{"compound": "non-crystalline In2O3", "system": "In atom (bonded to 5 O; 3.74 Å from the defect) at an O vacancy holding one H (charge +1; as H on metal; the missing O was bonded to 3 In; nearest metals In at 1.9 Å, In at 2.3 Å, In at 2.4 Å, In at 3.4 Å and In at 4.0 Å)", "method": "DFT (r2SCAN)", "remark": "not checked against measurements; a learned potential made the glass; without the cell's charged background, about 0.2 eV higher per unit of positive charge; with the core hole its sign may differ", "initial-state In 1s binding-energy shift (relative to its element's mean in the defect-free film) [eV]": -0.06, "initial-state In 1s binding-energy shift (relative to the same atom without the defect) [eV]": 0.17}
{"compound": "amorphous In-Ga-Zn oxide (In:Ga:Zn = 3:1:2)", "system": "In atom (neighbours O at 2.06, 2.08, 2.08, 2.19 and 2.52 Å; nearest metal In at 3.01 Å; 2.3 Å from the defect) at an O vacancy (charge +2; the missing O was bonded to 1 In and 3 Zn; nearest metals Zn at 2.2 Å, In at 2.3 Å, Zn at 2.5 Å, Zn at 2.5 Å and Zn at 3.4 Å)", "method": "DFT (r2SCAN)", "remark": "not checked against measurements; a learned potential made the glass; without the cell's charged background, about 0.2 eV higher per unit of positive charge; with the core hole its sign may differ", "initial-state In 1s binding-energy shift (relative to its element's mean in the defect-free film) [eV]": 0.80, "initial-state In 1s binding-energy shift (relative to the same atom without the defect) [eV]": 0.80}
{"compound": "amorphous InGaZnO4", "system": "In atom (bonded to 6 O; 3.53 Å from the defect) at an O vacancy (charge 0; the missing O was bonded to 1 In, 1 Ga and 1 Zn; nearest metals In at 1.8 Å, Zn at 1.9 Å, Ga at 2.3 Å, In at 2.9 Å and In at 3.5 Å)", "method": "DFT (r2SCAN)", "remark": "not checked against measurements; a learned potential made the glass; with the core hole its sign may differ", "initial-state In 1s binding-energy shift (relative to its element's mean in the defect-free film) [eV]": -0.20, "initial-state In 1s binding-energy shift (relative to the same atom without the defect) [eV]": -0.01}
{"compound": "amorphous In-Ga-Zn oxide (In:Ga:Zn = 3:1:1)", "system": "In atom (bonded to 5 O; 3.76 Å from the defect) at interstitial H (charge -1; as a hydroxyl; nearest metals In at 2.7 Å, In at 2.7 Å, In at 2.9 Å, In at 3.0 Å and Ga at 3.0 Å)", "method": "DFT (r2SCAN)", "remark": "not checked against measurements; a learned potential made the glass; metals trap two of the electrons, and in HSE06 such forms are almost never as stable as charge +1; without the cell's charged background, about 0.2 eV higher per unit of positive charge; with the core hole its sign may differ", "initial-state In 1s binding-energy shift (relative to its element's mean in the defect-free film) [eV]": 0.08, "initial-state In 1s binding-energy shift (relative to the same atom without the defect) [eV]": 0.11}
{"compound": "a-InGaZnO (In:Ga:Zn = 2:1:1)", "system": "In atom (bonded to 4 O; to 5 O without the defect; 2.67 Å from the defect) at an O vacancy holding one H (charge -1; as H on metal; the missing O was bonded to 4 In; nearest metals In at 1.9 Å, In at 2.4 Å, In at 2.7 Å, In at 2.9 Å and In at 3.5 Å)", "method": "DFT (r2SCAN)", "remark": "not checked against measurements; a learned potential made the glass; it may ionize in a larger cell; metals trap two of the electrons, and in HSE06 such forms are almost never as stable as charge +1; without the cell's charged background, about 0.2 eV higher per unit of positive charge; with the core hole its sign may differ", "initial-state In 1s binding-energy shift (relative to its element's mean in the defect-free film) [eV]": 0.47, "initial-state In 1s binding-energy shift (relative to the same atom without the defect) [eV]": 0.25}
{"compound": "a-In-Ga-O (cation ratio In:Ga = 3:1)", "system": "In atom (bonded to 5 O; 3.88 Å from the defect) at an O vacancy holding one H (charge +1; as H on metal; the missing O was bonded to 3 In; nearest metals In at 2.0 Å, In at 2.1 Å, In at 2.2 Å, In at 3.7 Å and In at 3.7 Å)", "method": "DFT (r2SCAN)", "remark": "not checked against measurements; a learned potential made the glass; without the cell's charged background, about 0.2 eV higher per unit of positive charge; with the core hole its sign may differ", "initial-state In 1s binding-energy shift (relative to its element's mean in the defect-free film) [eV]": 0.19, "initial-state In 1s binding-energy shift (relative to the same atom without the defect) [eV]": 0.14}
{"compound": "a-InGaZnO (In:Ga:Zn = 3:2:1)", "system": "In atom (bonded to 5 O; 3.68 Å from the defect) at interstitial H (charge +1; as a hydroxyl; nearest metals Ga at 2.4 Å, In at 2.6 Å, In at 2.9 Å, In at 2.9 Å and In at 3.1 Å)", "method": "DFT (r2SCAN)", "remark": "not checked against measurements; a learned potential made the glass; includes a lasting rearrangement of the glass; without the cell's charged background, about 0.2 eV higher per unit of positive charge; with the core hole its sign may differ", "initial-state In 1s binding-energy shift (relative to its element's mean in the defect-free film) [eV]": 0.34, "initial-state In 1s binding-energy shift (relative to the same atom without the defect) [eV]": -0.02}
{"compound": "amorphous In-Ga-Zn oxide (In:Ga:Zn = 4:2:3)", "system": "In atom (bonded to 6 O; 3.68 Å from the defect) at interstitial H (charge -1; as a hydroxyl; nearest metals Zn at 2.4 Å, In at 2.6 Å, In at 2.6 Å, In at 3.0 Å and In at 3.0 Å)", "method": "DFT (r2SCAN)", "remark": "not checked against measurements; a learned potential made the glass; it may ionize in a larger cell; metals trap two of the electrons, and in HSE06 such forms are almost never as stable as charge +1; includes a lasting rearrangement of the glass; without the cell's charged background, about 0.2 eV higher per unit of positive charge; with the core hole its sign may differ", "initial-state In 1s binding-energy shift (relative to its element's mean in the defect-free film) [eV]": -0.28, "initial-state In 1s binding-energy shift (relative to the same atom without the defect) [eV]": -0.23}
{"compound": "a-InGaZnO (In:Ga:Zn = 1:2:1)", "system": "In atom (with a share of the trapped electrons; neighbours O at 2.14, 2.15, 2.21 and 2.41 Å; nearest metal Ga at 2.67 Å; 1.85 Å from the defect) at an O vacancy holding one H (charge -1; as H on metal; the missing O was bonded to 2 In and 1 Ga; nearest metals Ga at 1.6 Å, In at 1.9 Å, In at 2.3 Å, In at 3.2 Å and Zn at 3.3 Å)", "method": "DFT (r2SCAN)", "remark": "not checked against measurements; a learned potential made the glass; metals trap two of the electrons, and in HSE06 such forms are almost never as stable as charge +1; without the cell's charged background, about 0.2 eV higher per unit of positive charge; with the core hole its sign may differ", "initial-state In 1s binding-energy shift (relative to its element's mean in the defect-free film) [eV]": 0.19, "initial-state In 1s binding-energy shift (relative to the same atom without the defect) [eV]": 0.36}
{"compound": "amorphous In-Ga-Zn oxide (In:Ga:Zn = 10:1:1)", "system": "In atom (bonded to 6 O; 3.76 Å from the defect) at an O vacancy (charge +2; the missing O was bonded to 3 In and 1 Zn; nearest metals In at 2.5 Å, In at 2.5 Å, In at 2.6 Å, Zn at 2.7 Å and In at 3.3 Å)", "method": "DFT (r2SCAN)", "remark": "not checked against measurements; a learned potential made the glass; without the cell's charged background, about 0.2 eV higher per unit of positive charge; with the core hole its sign may differ", "initial-state In 1s binding-energy shift (relative to its element's mean in the defect-free film) [eV]": -0.06, "initial-state In 1s binding-energy shift (relative to the same atom without the defect) [eV]": -0.25}
{"compound": "a-InGaZnO (In:Ga:Zn = 5:1:3)", "system": "In atom (neighbours O at 2.17, 2.19, 2.23, 2.25 and 2.35 Å; H at 1.82 Å; nearest metal Zn at 3.08 Å; 1.82 Å from the defect) at an O vacancy holding two H (charge 0; as two H on metals; the missing O was bonded to 2 In and 1 Zn; nearest metals In at 2.1 Å, In at 2.1 Å, Zn at 2.2 Å, In at 3.2 Å and Zn at 3.2 Å)", "method": "DFT (r2SCAN)", "remark": "not checked against measurements; a learned potential made the glass; with the core hole its sign may differ", "initial-state In 1s binding-energy shift (relative to its element's mean in the defect-free film) [eV]": 0.25, "initial-state In 1s binding-energy shift (relative to the same atom without the defect) [eV]": -0.70}
{"compound": "amorphous In-Zn oxide (In:Zn = 1:1)", "system": "In atom (bonded to 5 O; 3.91 Å from the defect) at an O vacancy (charge 0; the missing O was bonded to 4 In; nearest metals In at 1.9 Å, In at 2.1 Å, In at 2.2 Å, In at 2.4 Å and Zn at 3.5 Å)", "method": "DFT (r2SCAN)", "remark": "not checked against measurements; a learned potential made the glass; it may ionize in a larger cell; with the core hole its sign may differ", "initial-state In 1s binding-energy shift (relative to its element's mean in the defect-free film) [eV]": 0.08, "initial-state In 1s binding-energy shift (relative to the same atom without the defect) [eV]": 0.01}
{"compound": "amorphous In-Ga-Zn oxide (In:Ga:Zn = 2:2:1)", "system": "In atom (bonded to 6 O; 2.67 Å from the defect) at interstitial H (charge -1; as a hydroxyl; nearest metals Ga at 2.3 Å, In at 2.6 Å, In at 2.7 Å, Ga at 2.7 Å and In at 2.9 Å)", "method": "DFT (r2SCAN)", "remark": "not checked against measurements; a learned potential made the glass; the structure isn't a minimum in HSE06; metals trap two of the electrons, and in HSE06 such forms are almost never as stable as charge +1; without the cell's charged background, about 0.2 eV higher per unit of positive charge; with the core hole its sign may differ", "initial-state In 1s binding-energy shift (relative to its element's mean in the defect-free film) [eV]": 0.20, "initial-state In 1s binding-energy shift (relative to the same atom without the defect) [eV]": -0.03}
{"compound": "a-InGaZnO (In:Ga:Zn = 1:4:1)", "system": "In atom (bonded to 5 O; 3.18 Å from the defect) at interstitial H (charge -1; as H on metal; nearest metals Ga at 1.6 Å, Ga at 2.9 Å, Ga at 3.1 Å, In at 3.2 Å and In at 3.2 Å)", "method": "DFT (r2SCAN)", "remark": "not checked against measurements; a learned potential made the glass; usually not the lowest form at this charge; includes a lasting rearrangement of the glass; without the cell's charged background, about 0.2 eV higher per unit of positive charge; with the core hole its sign may differ", "initial-state In 1s binding-energy shift (relative to its element's mean in the defect-free film) [eV]": 0.34, "initial-state In 1s binding-energy shift (relative to the same atom without the defect) [eV]": 0.12}
{"compound": "a-In-Zn-O (cation ratio In:Zn = 1:3)", "system": "In atom (bonded to 6 O; to 5 O without the defect; 2.68 Å from the defect) at interstitial H (charge -1; as a hydroxyl; nearest metals Zn at 2.3 Å, Zn at 2.4 Å, In at 2.7 Å, Zn at 2.7 Å and Zn at 2.8 Å)", "method": "DFT (r2SCAN)", "remark": "not checked against measurements; a learned potential made the glass; it may ionize in a larger cell; metals trap two of the electrons, and in HSE06 such forms are almost never as stable as charge +1; without the cell's charged background, about 0.2 eV higher per unit of positive charge; with the core hole its sign may differ", "initial-state In 1s binding-energy shift (relative to its element's mean in the defect-free film) [eV]": -0.27, "initial-state In 1s binding-energy shift (relative to the same atom without the defect) [eV]": -0.23}
{"compound": "a-InGaZnO (In:Ga:Zn = 2:1:2)", "system": "In atom (bonded to 6 O; 3.33 Å from the defect) at interstitial H (charge -1; as a hydroxyl; nearest metals Ga at 2.3 Å, In at 2.4 Å, In at 2.6 Å, Zn at 2.7 Å and In at 2.9 Å)", "method": "DFT (r2SCAN)", "remark": "not checked against measurements; a learned potential made the glass; metals trap two of the electrons, and in HSE06 such forms are almost never as stable as charge +1; without the cell's charged background, about 0.2 eV higher per unit of positive charge; with the core hole its sign may differ", "initial-state In 1s binding-energy shift (relative to its element's mean in the defect-free film) [eV]": -0.20, "initial-state In 1s binding-energy shift (relative to the same atom without the defect) [eV]": 0.00}
{"compound": "a-InGaZnO (In:Ga:Zn = 5:1:6)", "system": "In atom (bonded to 4 O and 1 H; to 5 O without the defect; 2.17 Å from the defect) at interstitial H (charge -1; as H on metal; nearest metals In at 2.1 Å, In at 2.2 Å, In at 2.2 Å, In at 2.9 Å and Zn at 2.9 Å)", "method": "DFT (r2SCAN)", "remark": "not checked against measurements; a learned potential made the glass; usually not the lowest form at this charge; without the cell's charged background, about 0.2 eV higher per unit of positive charge; with the core hole its sign may differ", "initial-state In 1s binding-energy shift (relative to its element's mean in the defect-free film) [eV]": 0.13, "initial-state In 1s binding-energy shift (relative to the same atom without the defect) [eV]": 0.17}